{"formula": "monoclinic GaZnCuSe₃", "sg": "Cm, no. 8", "xc": "r²SCAN", "RMS atomic displacement (Cu, a axis, 298 K) [Å]": 0.127, "u_rms(Cu) along b at 298 K [Å]": 0.125, "rms vibrational amplitude of copper in the c direction at 298 K [Å]": 0.131, "RMS atomic displacement (Zn, a axis, 298 K) [Å]": 0.116, "u_rms(Zn) along b at 298 K [Å]": 0.115, "rms vibrational amplitude of zinc in the c direction at 298 K [Å]": 0.115}
{"formula": "monoclinic POF", "sg": "P2₁, no. 4", "xc": "r²SCAN+rVV10", "RMS atomic displacement (F, a axis, 298 K) [Å]": 0.212, "u_rms(F) along b at 298 K [Å]": 0.190, "rms vibrational amplitude of fluorine in the c direction at 298 K [Å]": 0.223}
{"formula": "double perovskite IrLa₂LiO₆", "xc": "r²SCAN", "RMS atomic displacement (Ir, a axis, 298 K) [Å]": 0.061, "u_rms(Ir) along b at 298 K [Å]": 0.064, "rms vibrational amplitude of iridium in the c direction at 298 K [Å]": 0.061, "RMS atomic displacement (O, a axis, 298 K) [Å]": 0.088, "u_rms(O) along b at 298 K [Å]": 0.091, "rms vibrational amplitude of oxygen in the c direction at 298 K [Å]": 0.089}
{"formula": "CsAs4F13", "sg": "I-4", "xc": "r²SCAN", "rms vibrational amplitude of cesium in the c direction at 298 K [Å]": 0.146, "u_rms of Cs perpendicular to c at 298 K [Å]": 0.212, "rms vibrational amplitude of arsenic in the c direction at 298 K [Å]": 0.166, "u_rms of As perpendicular to c at 298 K [Å]": 0.155, "rms vibrational amplitude of fluorine in the c direction at 298 K [Å]": 0.202, "u_rms of F perpendicular to c at 298 K [Å]": 0.202}
{"formula": "triclinic Ga₂MnSe₂S₂", "sg": "P1, no. 1", "xc": "r²SCAN", "RMS atomic displacement (Se, a axis, 298 K) [Å]": 0.106, "u_rms(Se) along b at 298 K [Å]": 0.103, "rms vibrational amplitude of selenium in the c direction at 298 K [Å]": 0.109, "RMS atomic displacement (S, a axis, 298 K) [Å]": 0.105, "u_rms(S) along b at 298 K [Å]": 0.107, "rms vibrational amplitude of sulfur in the c direction at 298 K [Å]": 0.099}
{"formula": "monoclinic ZnNa₂Ge₂S₆", "sg": "Cc, no. 9", "xc": "r²SCAN", "RMS atomic displacement (Na, a axis, 298 K) [Å]": 0.178, "u_rms(Na) along b at 298 K [Å]": 0.184, "rms vibrational amplitude of sodium in the c direction at 298 K [Å]": 0.232, "RMS atomic displacement (Zn, a axis, 298 K) [Å]": 0.141, "u_rms(Zn) along b at 298 K [Å]": 0.122, "rms vibrational amplitude of zinc in the c direction at 298 K [Å]": 0.126}
{"formula": "orthorhombic NaGe₃P₃", "sg": "Pmc2₁, no. 26", "xc": "r²SCAN", "RMS atomic displacement (Na, a axis, 298 K) [Å]": 0.158, "u_rms(Na) along b at 298 K [Å]": 0.143, "rms vibrational amplitude of sodium in the c direction at 298 K [Å]": 0.168, "RMS atomic displacement (Ge, a axis, 298 K) [Å]": 0.092, "u_rms(Ge) along b at 298 K [Å]": 0.111, "rms vibrational amplitude of germanium in the c direction at 298 K [Å]": 0.099}
{"formula": "GeSiON2", "sg": "P21", "xc": "r²SCAN", "RMS atomic displacement (Ge, a axis, 298 K) [Å]": 0.061, "u_rms(Ge) along b at 298 K [Å]": 0.054, "rms vibrational amplitude of germanium in the c direction at 298 K [Å]": 0.059, "RMS atomic displacement (Si, a axis, 298 K) [Å]": 0.058, "u_rms(Si) along b at 298 K [Å]": 0.054, "rms vibrational amplitude of silicon in the c direction at 298 K [Å]": 0.061}
{"formula": "monoclinic Zn₂K₂Si₈O₁₉", "sg": "C2, no. 5", "xc": "r²SCAN", "RMS atomic displacement (Si, a axis, 298 K) [Å]": 0.077, "u_rms(Si) along b at 298 K [Å]": 0.083, "rms vibrational amplitude of silicon in the c direction at 298 K [Å]": 0.079, "RMS atomic displacement (O, a axis, 298 K) [Å]": 0.113, "u_rms(O) along b at 298 K [Å]": 0.116, "rms vibrational amplitude of oxygen in the c direction at 298 K [Å]": 0.117}
{"formula": "MnP2O7", "sg": "P-1", "xc": "r²SCAN+U", "RMS atomic displacement (O, a axis, 298 K) [Å]": 0.089, "u_rms(O) along b at 298 K [Å]": 0.089, "rms vibrational amplitude of oxygen in the c direction at 298 K [Å]": 0.084}
{"formula": "rhombohedral VCrMn₂Se₆", "sg": "R3, no. 146", "xc": "r²SCAN", "rms vibrational amplitude of selenium in the c direction at 298 K [Å]": 0.097, "u_rms of Se perpendicular to c at 298 K [Å]": 0.089}
{"formula": "CH3CsN2O", "sg": "P212121", "xc": "r²SCAN+rVV10", "RMS atomic displacement (O, a axis, 298 K) [Å]": 0.152, "u_rms(O) along b at 298 K [Å]": 0.162, "rms vibrational amplitude of oxygen in the c direction at 298 K [Å]": 0.180, "RMS atomic displacement (N, a axis, 298 K) [Å]": 0.157, "u_rms(N) along b at 298 K [Å]": 0.182, "rms vibrational amplitude of nitrogen in the c direction at 298 K [Å]": 0.148}